Relaxed structures from a DFT study of Re on Al's site in ScAl7N8 (Cm)

They can include metastable forms and reference structures, such as a clean host or a free molecule. Learned potentials proposed many of the starting structures, and made any amorphous part.

A periodic cell (Al55N64ReSc8, charge -2, atomic moments summing to 3.1 μB), relaxed in r2SCAN:
128
Lattice="-10.0372 -6.3218 -0.0035 10.0372 -6.3218 0.0035 0.0141 -6.3218 10.9645" pbc="T T T"
Al 0.025 -9.501 0.025
N 1.951 -9.497 0.002
N -2.554 -6.322 0.026
Sc -0.149 -6.322 0
N 2.01 -6.322 0.003
Al 5.027 -6.322 0.032
N 6.995 -6.322 0.011
Al 0.025 -3.142 0.025
N 1.951 -3.147 0.003
Al -2.485 -11.056 0.94
Al 2.544 -7.9 0.921
Al 7.552 -7.91 0.944
Al 2.545 -4.744 0.921
Al 2.489 -11.095 0.957
N -0.599 -10.982 1.001
Al -2.418 -7.955 0.954
N -0.531 -8.047 1.021
Al -7.547 -7.871 0.954
N 4.437 -7.845 0.958
N 4.437 -4.799 0.958
Al -2.418 -4.689 0.953
N -0.531 -4.596 1.021
N -0.599 -1.661 1.001
N -5.742 -7.838 1.099
N -5.744 -4.806 1.098
Al -5.001 -7.86 2.75
Al 5.03 -7.902 2.723
Al -5.001 -4.785 2.748
Al 5.03 -4.743 2.723
N -3.091 -11.075 2.753
N 1.889 -11.054 2.789
Al 0.001 -11.049 2.76
N -8.148 -7.912 2.785
N -3.078 -7.892 2.755
Al 0.059 -7.933 2.756
N 1.961 -7.924 2.763
N 6.947 -7.891 2.757
N -3.078 -4.753 2.755
Al 0.058 -4.711 2.756
N 1.961 -4.72 2.764
Al 0.001 -1.595 2.76
N 4.404 -6.322 3.535
Al 2.501 -12.644 3.647
Al -2.524 -9.48 3.639
N -0.641 -9.481 3.556
Al 7.513 -9.486 3.642
N -5.653 -6.322 3.598
Al -2.431 -6.322 3.64
Al 2.525 -6.322 3.635
N -0.641 -3.163 3.556
Al -2.465 -12.644 3.652
N -0.555 -12.644 3.669
Al -7.446 -9.469 3.651
N -5.535 -9.478 3.677
Al 2.592 -9.497 3.655
N 4.503 -9.488 3.679
N -0.507 -6.322 3.657
N -2.958 -12.644 5.475
Al 0.032 -12.644 5.503
N 1.98 -12.644 5.507
Sc 5.027 -12.643 5.505
N -7.961 -9.483 5.479
Al -4.986 -9.479 5.509
N -3.033 -9.477 5.491
Sc 0.008 -9.477 5.474
N 2.076 -9.482 5.482
Al 5.051 -9.486 5.511
N 7.004 -9.488 5.495
N -2.94 -6.322 5.47
Al 0.04 -6.322 5.506
N 1.998 -6.322 5.497
Sc 5.004 -6.322 5.489
Sc 0.008 -3.167 5.474
Al -2.462 -14.215 6.407
Al 2.56 -14.239 6.429
N -0.578 -14.139 6.448
Al -2.462 -11.072 6.408
N -0.577 -11.148 6.447
Al 7.567 -11.077 6.425
Al -7.468 -11.045 6.433
Al 2.56 -11.048 6.429
Al -2.47 -7.888 6.421
Al 2.57 -7.92 6.436
N -5.589 -10.955 6.461
N 4.439 -10.97 6.478
N -5.598 -7.995 6.475
N 4.449 -8.01 6.464
N -0.59 -7.807 6.458
N -0.59 -4.837 6.458
Al -4.978 -14.236 8.249
N -3.051 -14.246 8.204
Al 0.049 -14.213 8.21
N 1.948 -14.218 8.232
N -8.133 -11.066 8.219
Al -4.978 -11.051 8.249
Al 0.049 -11.074 8.21
N 1.948 -11.07 8.231
N -3.051 -11.041 8.204
Al 5.035 -11.038 8.249
N 6.95 -11.047 8.234
Al -5.002 -7.927 8.246
N -3.087 -7.918 8.23
Al 0.016 -7.888 8.219
N 1.904 -7.9 8.223
Al 0.016 -4.756 8.219
N -5.673 -12.643 8.944
N -0.571 -12.644 8.958
N -5.66 -9.483 9.016
N 4.377 -9.482 9.019
N -0.649 -6.322 9.002
Al -2.434 -15.8 9.137
N -0.522 -15.803 9.132
Al 2.506 -15.815 9.126
Al -7.512 -12.644 9.123
Al -2.461 -12.644 9.082
N 4.484 -12.643 9.144
Al 7.508 -12.644 9.117
Al -2.434 -9.488 9.137
N -0.522 -9.483 9.132
Al 2.506 -9.473 9.126
Al 2.555 -12.644 9.155
Re -4.633 -12.644 10.837
N -8.042 -12.644 10.944
N -2.892 -15.826 10.962
Sc -4.99 -15.65 10.952
Sc 9.988 -12.644 10.954
Sc -4.989 -9.638 10.952
N -2.892 -9.461 10.962

A periodic cell (Al55N64ReSc8, charge -3, atomic moments summing to 2.2 μB), relaxed in r2SCAN:
128
Lattice="-10.0372 -6.3218 -0.0035 10.0372 -6.3218 0.0035 0.0141 -6.3218 10.9645" pbc="T T T"
Al -0.01 -9.486 0.032
N 1.92 -9.492 0.003
Sc -4.982 -9.266 0.01
N 1.996 -6.322 0.001
Al 5.019 -6.322 0.038
N 6.991 -6.322 0.01
Sc -4.982 -3.378 0.01
Al -0.01 -3.158 0.033
N 1.92 -3.152 0.003
Re -4.563 -6.322 0.105
Al -2.489 -11.056 0.936
Al -2.514 -7.916 0.911
Al 2.535 -7.899 0.913
Al 7.549 -7.909 0.939
Al -2.514 -4.728 0.911
Al 2.535 -4.744 0.913
Al 2.443 -11.095 0.96
N -0.601 -10.986 1.007
N -0.579 -8.043 1.028
Al -7.595 -7.871 0.956
N 4.434 -7.858 0.954
N 4.434 -4.785 0.954
N -0.579 -4.6 1.028
N -0.601 -1.657 1.007
N -5.812 -7.818 1.126
N -5.811 -4.825 1.127
Al 0.038 -7.932 2.743
Al 5.024 -7.907 2.719
Al -4.992 -7.838 2.74
Al -4.991 -4.806 2.741
Al 0.037 -4.712 2.743
Al 5.024 -4.738 2.719
N -3.095 -11.074 2.752
Al -0.012 -11.05 2.767
N 1.866 -11.056 2.804
N -8.171 -7.91 2.8
N -3.07 -7.896 2.789
N 1.95 -7.926 2.761
N 6.943 -7.892 2.756
Al 10.025 -7.915 2.77
N -3.07 -4.749 2.788
N 1.95 -4.718 2.761
N 4.399 -6.323 3.532
Al -2.476 -12.644 3.649
Al 2.499 -12.644 3.647
Al -7.448 -9.467 3.646
Al -2.524 -9.478 3.642
N -0.644 -9.483 3.562
Al 2.59 -9.499 3.65
Al 7.513 -9.488 3.646
N -5.659 -6.322 3.624
Al -2.429 -6.322 3.649
Al 2.517 -6.322 3.628
N -0.645 -3.16 3.562
N -0.569 -12.643 3.674
N -5.538 -9.474 3.675
N 4.5 -9.492 3.678
N -0.503 -6.322 3.665
N -2.959 -12.644 5.474
Al 0.032 -12.644 5.502
N 1.98 -12.644 5.513
Sc 5.037 -12.644 5.517
N -7.955 -9.484 5.48
Al -4.985 -9.477 5.503
N -3.033 -9.477 5.495
Sc 0.015 -9.471 5.469
N 2.082 -9.481 5.484
Al 5.052 -9.488 5.507
N 7.004 -9.489 5.499
N -2.932 -6.322 5.482
Al 0.043 -6.322 5.506
N 2.003 -6.322 5.498
Sc 5 -6.322 5.489
Sc 0.015 -3.173 5.469
Al -2.462 -14.22 6.4
Al 2.57 -14.241 6.43
N -0.575 -14.146 6.436
Al -2.462 -11.067 6.4
N -0.575 -11.142 6.435
Al 7.572 -11.076 6.427
Al -7.46 -11.046 6.438
Al 2.569 -11.046 6.43
Al -2.466 -7.889 6.424
Al 2.578 -7.919 6.442
N -5.585 -10.952 6.457
N 4.444 -10.967 6.485
N -5.593 -7.998 6.482
N 4.453 -8.013 6.461
N -0.583 -7.807 6.461
N -0.583 -4.838 6.461
N -3.049 -14.247 8.191
Al 0.068 -14.222 8.197
N 1.964 -14.228 8.23
N -8.122 -11.07 8.224
Al 0.068 -11.066 8.197
N 1.964 -11.06 8.23
N -3.049 -11.04 8.191
N 6.948 -11.047 8.23
N -3.089 -7.919 8.226
Al 0.026 -7.886 8.223
N 1.915 -7.896 8.227
Al 0.026 -4.758 8.223
Al -4.975 -14.219 8.253
Al -4.975 -11.068 8.253
Al 5.033 -11.029 8.262
Al -5.004 -7.937 8.259
N -0.529 -12.644 8.906
N -5.627 -12.644 8.956
Al -2.419 -12.644 9.019
N -5.648 -9.498 9.035
N 4.389 -9.468 9.038
N -0.656 -6.322 8.993
Al -2.432 -15.799 9.132
N -0.519 -15.803 9.121
Al 2.515 -15.821 9.14
Al -7.462 -12.644 9.135
N 4.484 -12.644 9.146
Al 7.502 -12.644 9.115
Al -2.432 -9.488 9.132
N -0.519 -9.484 9.121
Al 2.515 -9.466 9.14
Al 2.549 -12.644 9.161
N -2.876 -15.855 10.942
N -8.069 -12.644 10.934
N -2.453 -12.643 10.858
Sc -0.205 -12.644 10.95
Sc 9.97 -12.643 10.947
N -2.876 -9.432 10.943

A periodic cell (Al55N64ReSc8, charge -1, atomic moments summing to 0.8 μB), relaxed in r2SCAN:
128
Lattice="-10.0372 -6.3218 -0.0035 10.0372 -6.3218 0.0035 0.0141 -6.3218 10.9645" pbc="T T T"
N -2.941 -9.475 0.012
Al 0.026 -9.486 0.037
N 1.979 -9.498 0.021
N -2.981 -6.321 0.011
Sc -0.014 -6.322 0.006
N 2.072 -6.322 0.012
Al 5.046 -6.322 0.038
N 7 -6.322 0.02
N -2.941 -3.168 0.012
Al 0.026 -3.157 0.037
N 1.979 -3.146 0.021
Al -2.475 -11.051 0.937
Al -2.479 -7.9 0.95
Al 2.582 -7.903 0.938
Al 7.563 -7.914 0.941
Al 2.582 -4.741 0.938
Al 2.561 -11.064 1.002
N -0.572 -10.996 0.984
N -0.579 -8 1
Al -7.477 -7.902 0.998
N 4.463 -7.86 0.961
N 4.463 -4.783 0.96
Al -2.478 -4.743 0.95
N -0.578 -4.643 1
N -0.571 -1.646 0.984
N -5.664 -7.813 1.211
N -5.664 -4.83 1.211
Al -4.984 -11.062 2.727
Al 0.049 -7.925 2.749
Al 5.054 -7.904 2.731
Al 0.049 -4.719 2.749
N -3.07 -11.071 2.757
Al 0.015 -11.055 2.761
N 1.908 -11.064 2.794
Al -10.022 -7.91 2.758
N -8.13 -7.902 2.79
N -3.055 -7.878 2.786
N 1.959 -7.927 2.757
N 6.968 -7.895 2.76
N -3.055 -4.765 2.786
N 1.959 -4.718 2.757
Al -4.96 -7.865 2.853
Al -4.96 -4.779 2.853
N -0.621 -9.483 3.547
N 4.411 -6.322 3.526
N -0.621 -3.161 3.547
Al -2.501 -9.48 3.644
Al 7.537 -9.486 3.648
Al 2.529 -6.322 3.63
Al -2.452 -12.644 3.658
N -0.54 -12.643 3.679
Al 2.52 -12.644 3.68
Al -7.445 -9.471 3.663
N -5.53 -9.489 3.695
Al 2.592 -9.495 3.667
N 4.508 -9.477 3.699
N -5.633 -6.322 3.672
Al -2.407 -6.322 3.676
N -0.489 -6.322 3.669
N -2.956 -12.644 5.484
Al 0.038 -12.644 5.519
N 1.979 -12.644 5.528
N -7.972 -9.47 5.481
Al -4.969 -9.468 5.511
N -3.012 -9.476 5.504
Sc 0 -9.486 5.481
N 2.065 -9.496 5.484
Al 5.068 -9.497 5.514
N 7.025 -9.49 5.507
Sc 10.037 -9.479 5.484
N -2.916 -6.322 5.498
Al 0.057 -6.322 5.516
N 2.013 -6.322 5.497
Sc 5.003 -6.322 5.483
Sc 5.053 -12.643 5.563
Al -2.457 -14.208 6.423
Al 2.56 -14.237 6.444
Al -2.457 -11.079 6.423
Al 2.56 -11.051 6.444
Al 7.591 -11.077 6.442
Al -7.469 -11.032 6.413
N -5.593 -10.94 6.435
N 4.444 -8.025 6.437
Al -2.446 -7.889 6.439
Al 2.568 -7.934 6.417
N -0.576 -14.132 6.473
N -0.576 -11.155 6.473
N 4.442 -10.965 6.496
N -5.595 -8 6.493
N -0.568 -7.808 6.473
N -0.568 -4.836 6.472
N -3.058 -14.249 8.224
Al 0.032 -14.202 8.237
Al -10.012 -11.069 8.228
N -8.119 -11.055 8.211
Al 0.032 -11.085 8.237
Al -4.96 -10.979 8.183
N -3.058 -11.039 8.224
Al 5.077 -7.987 8.186
N -3.06 -7.913 8.248
Al 0.025 -7.896 8.232
N 1.918 -7.911 8.214
N 1.937 -14.207 8.251
N 1.937 -11.081 8.251
Al 5.059 -11.052 8.259
N 6.977 -11.052 8.251
Al -4.978 -7.914 8.256
N -5.624 -12.644 8.785
Al -7.5 -12.644 9.027
N -0.621 -12.644 9.029
N -5.654 -9.46 9.006
N 4.383 -9.506 9.009
Al 2.516 -15.805 9.128
Al -2.517 -12.644 9.134
Al 7.544 -12.644 9.146
Al 2.516 -9.483 9.128
N -0.599 -6.322 9.05
Al -2.431 -15.799 9.156
N -0.516 -15.802 9.151
Al 2.59 -12.644 9.15
N 4.504 -12.644 9.151
Al -2.431 -9.488 9.156
N -0.516 -9.485 9.152
Re -5.214 -12.644 10.689
N -7.804 -12.644 10.914
Sc -5.012 -15.623 10.959
Sc -9.939 -12.643 10.958
Sc -5.012 -9.664 10.959

A periodic cell (Al55N64ReSc8, charge +1, atomic moments summing to 0.9 μB), relaxed in r2SCAN with forces of up to 0.10 eV/Å left:
128
Lattice="-10.0372 -6.3218 -0.0035 10.0372 -6.3218 0.0035 0.0141 -6.3218 10.9645" pbc="T T T"
Sc -4.981 -9.501 0.002
N -2.925 -9.494 0
Al 0.021 -9.47 0.023
N 1.977 -9.469 0.011
N -3.088 -6.322 0.007
Al 5.067 -6.322 0.03
N 7.014 -6.322 0.017
Al 0.021 -3.174 0.023
N 1.976 -3.176 0.011
Sc -4.981 -3.144 0.002
N -2.925 -3.15 0
Al -2.434 -11.064 0.941
Al -2.478 -7.906 0.936
Al 2.564 -7.881 0.946
Al 7.603 -7.902 0.944
Al 2.564 -4.763 0.946
Al -2.478 -4.738 0.936
N -0.541 -10.992 0.974
Al 2.512 -11.01 0.982
Al -7.526 -7.956 0.979
N -0.591 -7.985 0.986
N 4.451 -7.811 0.989
N 4.451 -4.834 0.989
N -0.591 -4.658 0.986
N -0.541 -1.651 0.974
N -5.643 -7.881 1.077
N -5.641 -4.764 1.077
Al -4.966 -11.085 2.747
N -3.058 -11.077 2.748
Al 0.041 -7.919 2.743
Al 0.04 -4.724 2.743
N 1.934 -11.051 2.775
Al 0.03 -11.048 2.757
Al -10.008 -7.918 2.754
N -8.104 -7.915 2.772
Al -4.94 -7.896 2.812
N -3.057 -7.886 2.76
N 1.952 -7.919 2.753
Al 5.071 -7.882 2.75
N 6.98 -7.889 2.751
N -3.056 -4.758 2.76
Al -4.94 -4.748 2.812
N 1.952 -4.726 2.754
N -0.615 -9.481 3.539
N 4.406 -6.323 3.541
N -0.614 -3.163 3.539
Al -2.491 -9.486 3.637
Al 7.547 -9.48 3.641
N -5.627 -6.322 3.551
Al 2.52 -6.323 3.636
Al -2.427 -12.644 3.654
N -0.513 -12.644 3.666
Al 2.521 -12.644 3.651
Al -7.45 -9.487 3.662
N -5.529 -9.491 3.667
Al 2.588 -9.479 3.665
N 4.509 -9.477 3.67
Al -2.418 -6.322 3.666
N -0.505 -6.322 3.661
N -2.938 -12.644 5.476
Al 0.057 -12.644 5.51
N 2.011 -12.643 5.503
Sc 5.023 -12.643 5.501
N -7.961 -9.479 5.478
Al -4.96 -9.477 5.503
N -3.009 -9.482 5.494
Sc 0.005 -9.482 5.477
N 2.076 -9.487 5.481
Al 5.077 -9.488 5.506
N 7.028 -9.483 5.498
N -2.943 -6.322 5.484
Al 0.053 -6.322 5.508
N 2.008 -6.322 5.495
Sc 5.029 -6.322 5.474
Sc 0.005 -3.161 5.477
Al -2.439 -14.206 6.417
Al 2.569 -14.24 6.431
Al -2.439 -11.081 6.417
Al 7.588 -11.079 6.43
Al -7.471 -11.041 6.41
N -5.589 -10.959 6.444
Al 2.569 -11.047 6.431
N 4.448 -8.007 6.447
Al -2.449 -7.886 6.426
Al 2.566 -7.924 6.413
N -0.56 -14.128 6.469
N -0.56 -11.159 6.468
N 4.456 -10.964 6.481
N -5.581 -8.001 6.477
N -0.568 -7.805 6.468
N -0.568 -4.838 6.468
N -3.055 -14.245 8.227
Al 0.046 -14.2 8.23
N 1.957 -14.207 8.241
Al -10.002 -11.072 8.22
N -8.094 -11.061 8.222
Al 0.046 -11.087 8.23
N 1.956 -11.081 8.241
Al 5.073 -11.051 8.237
N 6.982 -11.052 8.246
Al -4.94 -10.987 8.169
N -3.055 -11.042 8.227
Al 5.098 -7.979 8.173
Al -4.964 -7.914 8.233
N -3.055 -7.913 8.242
Al 0.035 -7.894 8.224
N 1.943 -7.905 8.225
Al -7.481 -12.644 9.039
N -5.556 -12.644 8.96
N -0.625 -12.644 9.033
N -5.623 -9.487 9.039
N 4.414 -9.478 9.043
N -0.583 -6.322 9.049
Al -2.412 -15.806 9.135
N -0.502 -15.8 9.141
Al 2.523 -15.797 9.124
Al -2.512 -12.644 9.126
Al 2.603 -12.644 9.14
Al 7.559 -12.643 9.135
Al -2.412 -9.481 9.135
N -0.502 -9.487 9.14
Al 2.523 -9.491 9.124
N 4.521 -12.644 9.15
N -7.75 -12.644 10.946
Re -5.316 -12.645 10.904
Sc -9.917 -12.643 10.951
Sc 0.028 -12.644 10.958
N 2.096 -12.644 10.963

A periodic cell (Al55N64ReSc8, charge +3, atomic moments summing to 0.9 μB), relaxed in r2SCAN:
128
Lattice="-10.0372 -6.3218 -0.0035 10.0372 -6.3218 0.0035 0.0141 -6.3218 10.9645" pbc="T T T"
N -2.962 -9.488 0.001
Al 0.034 -9.47 0.019
N 2.002 -9.472 0.019
Sc 5.017 -9.447 0.008
N -3.168 -6.321 0.015
N 2.102 -6.322 0.001
Al 5.077 -6.322 0.025
N 7.03 -6.322 0.018
N -2.962 -3.156 0.001
Al 0.034 -3.174 0.018
N 2.002 -3.173 0.019
Sc 5.017 -3.197 0.008
Al -2.446 -11.062 0.95
N -0.55 -10.966 0.983
Al 2.437 -11.043 0.966
Al -2.439 -7.984 0.98
N -0.587 -7.977 0.979
Al -7.601 -7.924 0.962
Al 2.571 -7.875 0.957
Al 7.591 -7.904 0.954
N -5.634 -7.766 1.042
N 4.457 -7.808 0.992
N -5.634 -4.878 1.043
Al 2.571 -4.769 0.958
N 4.457 -4.836 0.991
Al -2.438 -4.66 0.98
N -0.587 -4.667 0.979
N -0.55 -1.677 0.982
Al -4.963 -11.092 2.752
N -3.06 -11.078 2.753
Al 0.024 -11.044 2.764
N 1.943 -11.049 2.766
Al -10.013 -7.921 2.76
N -8.094 -7.917 2.763
N -3.073 -7.888 2.754
Al 0.043 -7.915 2.753
N 1.948 -7.915 2.752
Al 5.074 -7.874 2.756
N 6.978 -7.888 2.757
N -3.072 -4.756 2.754
Al 0.043 -4.729 2.753
N 1.949 -4.729 2.753
Al 5.091 -11.068 2.858
Al -4.946 -7.897 2.855
N -0.618 -9.476 3.54
N -5.642 -6.322 3.538
N 4.401 -6.322 3.541
N -0.618 -3.168 3.539
Al 2.516 -6.322 3.643
Al -2.425 -12.644 3.662
N -0.509 -12.644 3.667
Al 2.499 -12.644 3.657
Al -7.46 -9.494 3.663
N -5.536 -9.49 3.657
Al -2.491 -9.496 3.651
Al 2.578 -9.472 3.666
N 4.502 -9.476 3.66
Al 7.547 -9.47 3.654
Al -2.413 -6.322 3.671
N -0.511 -6.322 3.661
N -2.947 -12.644 5.481
Al 0.05 -12.644 5.518
N 2.007 -12.644 5.504
Sc 5.01 -12.644 5.509
N -7.962 -9.479 5.478
Al -4.971 -9.48 5.51
N -3.024 -9.482 5.495
Sc 0.004 -9.484 5.481
N 2.076 -9.486 5.481
Al 5.066 -9.485 5.513
N 7.013 -9.483 5.498
Sc 10.041 -9.481 5.484
N -2.957 -6.322 5.477
Al 0.048 -6.322 5.511
N 2.001 -6.322 5.498
Sc 5.022 -6.322 5.474
Al -2.446 -14.212 6.407
Al 2.561 -14.24 6.433
Al -2.446 -11.075 6.407
Al 7.584 -11.08 6.427
Al -7.486 -11.045 6.409
Al 2.561 -11.047 6.432
Al -2.453 -7.885 6.423
Al 2.552 -7.92 6.412
N -0.571 -14.128 6.478
N -0.57 -11.158 6.478
N -5.6 -10.968 6.462
N 4.449 -10.962 6.483
N -5.589 -8.003 6.48
N 4.438 -7.997 6.465
N -0.571 -7.809 6.468
N -0.571 -4.834 6.467
N -3.073 -14.243 8.235
Al 0.048 -14.206 8.23
N 1.953 -14.204 8.246
Al -10.005 -11.072 8.217
N -8.082 -11.065 8.233
Al 0.048 -11.081 8.23
N 1.953 -11.084 8.246
Al 5.077 -11.062 8.233
Al -4.95 -10.95 8.17
N -3.073 -11.045 8.235
N 6.981 -11.048 8.244
Al 5.087 -8.015 8.173
Al -4.96 -7.903 8.23
N -3.056 -7.918 8.24
Al 0.033 -7.894 8.221
N 1.956 -7.901 8.236
Al -2.476 -12.644 9.031
N -0.628 -12.644 9.049
N -0.59 -6.322 9.03
Al -2.414 -15.815 9.136
N -0.505 -15.8 9.148
Al 2.517 -15.789 9.12
Al -7.545 -12.644 9.084
N -5.533 -12.644 9.106
Al 2.611 -12.644 9.137
Al 7.555 -12.644 9.123
N -5.625 -9.471 9.051
Al -2.414 -9.473 9.136
N -0.504 -9.487 9.148
Al 2.517 -9.499 9.12
N 4.412 -9.495 9.055
N 4.526 -12.644 9.152
N -7.868 -12.644 10.951
Re -5.086 -12.644 10.955
Sc 0.067 -12.644 10.959
Sc 0.016 -6.322 10.955

A periodic cell (Al27N32ReSc4, atomic moments summing to 1.7 μB), relaxed in r2SCAN with forces of up to 0.17 eV/Å left:
64
Lattice="-5.0116 6.3218 5.4805 5.0116 6.3218 -5.4805 -5.0257 6.3218 -5.484" pbc="T T T"
Al 0.027 11.053 -8.191
N -0.635 9.487 -7.429
Al -2.51 9.473 -7.334
Al -2.431 12.641 -7.311
N -0.527 12.64 -7.312
Sc -0.006 9.37 -5.478
Al -4.972 9.466 -5.463
N -3.021 9.462 -5.48
N 2.076 9.466 -5.483
N -2.921 12.641 -5.486
Al -4.972 15.816 -5.472
N -3.022 15.818 -5.472
Sc -4.996 12.637 -5.425
Al -2.427 11.055 -4.575
Al -2.422 14.224 -4.569
Al -2.483 7.868 -4.515
Al 2.595 7.945 -4.519
N -5.569 7.977 -4.495
N -5.598 10.934 -4.511
N -0.55 11.123 -4.539
N -5.602 14.346 -4.523
N -5.563 17.301 -4.489
N -0.636 7.779 -4.378
Al -4.952 10.982 -2.761
N -3.04 11.032 -2.769
Al 0.043 11.061 -2.777
N -3.06 14.237 -2.751
Al -4.966 14.306 -2.792
N -3.087 4.724 -2.697
Al 0.036 4.776 -2.666
N 1.947 4.755 -2.735
Al -4.978 7.902 -2.721
N -3.081 7.902 -2.704
Al 0.038 7.869 -2.68
N 1.948 7.881 -2.727
N -5.652 9.455 -1.957
N -5.589 12.647 -2.039
N -0.585 12.645 -1.996
N -0.603 6.322 -1.852
Al -7.521 9.481 -1.851
Al -7.523 12.645 -1.885
Al -2.453 12.628 -1.923
N -0.512 3.149 -1.821
Al -2.426 3.154 -1.822
Al -2.489 6.317 -1.82
Al -2.419 9.476 -1.834
N -0.504 9.495 -1.821
Re -4.875 12.551 -0.199
Al -4.971 6.325 0.012
N -3.021 6.315 0.021
N -2.918 9.485 -0.011
Sc -5.002 9.617 -0.024
N -7.953 12.64 -0.04
N -2.868 12.649 -0.016
Al -2.456 4.715 0.926
N -5.56 7.851 0.938
Al -2.461 7.916 0.919
Al -2.409 11.011 0.95
Al -7.532 11.091 0.97
N -5.679 11.205 1.116
N -3.069 4.739 2.735
Al -4.971 7.907 2.699
N -3.072 7.901 2.728
Sc -5.01 6.32 5.442

A periodic cell (Al27N32ReSc4, charge -2, atomic moments summing to 3.2 μB), relaxed in r2SCAN with forces of up to 0.18 eV/Å left:
64
Lattice="-5.0116 6.3218 5.4805 5.0116 6.3218 -5.4805 -5.0257 6.3218 -5.484" pbc="T T T"
Al 0.022 11.018 -8.156
N -0.668 9.467 -7.402
Al -2.535 9.456 -7.306
Al -2.45 12.626 -7.298
N -0.544 12.624 -7.289
Al -2.535 15.795 -7.302
Sc 0.018 9.286 -5.475
N -3.058 9.457 -5.465
N 2.112 9.464 -5.452
N -2.93 12.625 -5.47
N -3.061 15.794 -5.462
N 2.403 6.303 -5.407
Al -4.987 9.468 -5.434
Sc -5.002 12.623 -5.404
Al -4.989 15.782 -5.433
Al -2.433 11.03 -4.559
Al -2.433 14.22 -4.558
Al -2.544 7.842 -4.504
Al 2.61 7.927 -4.489
N -5.602 10.939 -4.474
N -0.559 11.089 -4.539
N -5.601 14.308 -4.475
N -5.551 8.014 -4.433
N -5.549 17.236 -4.431
N -0.726 7.811 -4.344
N -3.05 11.01 -2.755
Al 0.013 11.036 -2.767
N -3.05 14.241 -2.753
N -3.104 4.715 -2.657
N 1.927 4.736 -2.705
Al 0.007 4.757 -2.694
Al -4.993 7.907 -2.678
N -3.106 7.89 -2.655
Al 0.006 7.851 -2.688
N 1.926 7.871 -2.702
Al -4.985 11.017 -2.693
Al -4.987 14.23 -2.694
N -5.733 12.622 -2.052
N -0.603 12.625 -2.013
N -5.68 9.458 -1.923
Al -2.488 12.624 -1.868
Al -2.428 3.144 -1.802
N -0.522 3.134 -1.789
Al -2.505 6.302 -1.794
N -0.619 6.302 -1.84
Al -2.43 9.463 -1.802
N -0.524 9.474 -1.788
Al -7.572 12.623 -1.82
Re -4.713 12.627 -0.234
Al -4.986 6.304 0.04
N -2.899 9.462 0.029
Sc -4.991 9.643 0
N -8.104 12.629 0.001
Sc -0.176 12.625 0.003
N -3.03 6.304 0.054
N -5.571 7.84 0.942
Al -2.459 4.707 0.966
Al -2.458 7.899 0.968
Al -2.399 10.998 0.988
Al -7.557 11.09 0.971
N -5.738 11.119 1.129
Al -4.998 7.892 2.713
N -3.112 4.711 2.755
N -3.111 7.893 2.757
